- TiMnRuIr in F-43m, #216: r²SCAN mean Bader charge (Ti) 1.55 e, mean Bader charge (Mn) 0.79 e, mean Bader charge (Ru) -0.79 e, mean Bader charge (Ir) -1.54 e